DFT results

Compound  Space group  Theory  Remark  Energy of mixing from W2Ru2Cu3Ni and W2Co2Cu3Ni in the Fmmm structure [meV/atom]
W2CoRuCu3Ni  C2/m  DFT-PBEsol  doubtful: the cell and its end members may not have kept one structure  9.092